{"formula": "Au2AgCa", "sg": "Pmmn, #59", "xc": "r2SCAN", "450 nm reflectance [%]": 69, "550 nm reflectance [%]": 77, "633 nm reflectance [%]": 78, "650 nm reflectance [%]": 79}
{"formula": "Zn3IrCa3", "sg": "C2/m, #12", "xc": "r2SCAN", "450 nm reflectance [%]": 54, "550 nm reflectance [%]": 54, "633 nm reflectance [%]": 58, "650 nm reflectance [%]": 59}
{"formula": "BiGa5Ba5", "sg": "P-6m2, #187", "xc": "r2SCAN", "450 nm reflectance [%]": 49, "550 nm reflectance [%]": 47, "633 nm reflectance [%]": 52, "650 nm reflectance [%]": 53}
{"formula": "Pd2Cu5Zn", "sg": "Pbam", "xc": "r2SCAN", "450 nm reflectance [%]": 57, "550 nm reflectance [%]": 65, "633 nm reflectance [%]": 71, "650 nm reflectance [%]": 71}
{"formula": "Ga3Rh4MgCa2", "sg": "P-4m2, #115", "xc": "r2SCAN", "450 nm reflectance [%]": 54, "550 nm reflectance [%]": 59, "633 nm reflectance [%]": 61, "650 nm reflectance [%]": 61}
{"formula": "PtYbGe2", "sg": "Immm, #71", "xc": "r2SCAN", "450 nm reflectance [%]": 44, "550 nm reflectance [%]": 47, "633 nm reflectance [%]": 49, "650 nm reflectance [%]": 49}
{"formula": "Pt4ScCa2Si3", "sg": "P-4m2, #115", "xc": "r2SCAN", "450 nm reflectance [%]": 39, "550 nm reflectance [%]": 45, "633 nm reflectance [%]": 45, "650 nm reflectance [%]": 46}
{"formula": "Rh3NiLa2As4", "sg": "P-4m2, #115", "xc": "r2SCAN", "450 nm reflectance [%]": 42, "550 nm reflectance [%]": 42, "633 nm reflectance [%]": 43, "650 nm reflectance [%]": 43}
{"formula": "Mn2YCP", "sg": "Cmcm, #63", "xc": "r2SCAN", "450 nm reflectance [%]": 42, "550 nm reflectance [%]": 47, "633 nm reflectance [%]": 48, "650 nm reflectance [%]": 48}
{"formula": "Cr3Ta2Si", "sg": "P6_3/mmc, #194", "xc": "r2SCAN", "450 nm reflectance [%]": 59, "550 nm reflectance [%]": 60, "633 nm reflectance [%]": 61, "650 nm reflectance [%]": 61}
{"formula": "IrMg3Y", "sg": "P2_1/m, #11", "xc": "r2SCAN", "450 nm reflectance [%]": 55, "550 nm reflectance [%]": 58, "633 nm reflectance [%]": 62, "650 nm reflectance [%]": 63}
{"formula": "Al2PdRu", "sg": "Fm-3m, #225", "xc": "r2SCAN", "450 nm reflectance [%]": 43, "550 nm reflectance [%]": 43, "633 nm reflectance [%]": 52, "650 nm reflectance [%]": 52}
{"formula": "TiFeSi2", "sg": "Pbam", "xc": "r2SCAN", "450 nm reflectance [%]": 46, "550 nm reflectance [%]": 48, "633 nm reflectance [%]": 49, "650 nm reflectance [%]": 49}
{"formula": "Zn2AuCu6", "sg": "C2/m, #12", "xc": "r2SCAN", "450 nm reflectance [%]": 47, "550 nm reflectance [%]": 73, "633 nm reflectance [%]": 91, "650 nm reflectance [%]": 93}
{"formula": "In8SbAs7", "sg": "F-43m", "xc": "r²SCAN+rVV10", "450 nm reflectance [%]": 36, "550 nm reflectance [%]": 40, "633 nm reflectance [%]": 41, "650 nm reflectance [%]": 39}
{"formula": "Pd5Sr2Sb2", "sg": "P4/mmm, #123", "xc": "r2SCAN", "450 nm reflectance [%]": 50, "550 nm reflectance [%]": 47, "633 nm reflectance [%]": 41, "650 nm reflectance [%]": 39}
{"formula": "AlRuMnV", "sg": "F-43m, #216", "xc": "r2SCAN", "450 nm reflectance [%]": 53, "550 nm reflectance [%]": 57, "633 nm reflectance [%]": 58, "650 nm reflectance [%]": 57}
{"formula": "Sn2Pd5Sr", "sg": "Immm, #71", "xc": "r2SCAN", "450 nm reflectance [%]": 55, "550 nm reflectance [%]": 60, "633 nm reflectance [%]": 62, "650 nm reflectance [%]": 61}
{"formula": "PdY4SeS2", "sg": "P2/m, #10", "xc": "r2SCAN", "450 nm reflectance [%]": 34, "550 nm reflectance [%]": 36, "633 nm reflectance [%]": 41, "650 nm reflectance [%]": 41}
{"formula": "Ga2Ag3Mg3", "sg": "P-62m, #189", "xc": "r2SCAN", "450 nm reflectance [%]": 74, "550 nm reflectance [%]": 74, "633 nm reflectance [%]": 68, "650 nm reflectance [%]": 71}
{"formula": "PtMo2Hf3", "sg": "P-3m1, #164", "xc": "r2SCAN", "450 nm reflectance [%]": 52, "550 nm reflectance [%]": 58, "633 nm reflectance [%]": 62, "650 nm reflectance [%]": 61}
{"formula": "Mg2PtGe", "sg": "P21/m", "xc": "r2SCAN", "450 nm reflectance [%]": 47, "550 nm reflectance [%]": 43, "633 nm reflectance [%]": 52, "650 nm reflectance [%]": 53}
{"formula": "MnZr6Se2", "sg": "P-62m, #189", "xc": "r2SCAN", "450 nm reflectance [%]": 53, "550 nm reflectance [%]": 57, "633 nm reflectance [%]": 57, "650 nm reflectance [%]": 57}
{"formula": "In3La", "sg": "I4/mmm, #139", "xc": "r2SCAN", "450 nm reflectance [%]": 67, "550 nm reflectance [%]": 74, "633 nm reflectance [%]": 72, "650 nm reflectance [%]": 72}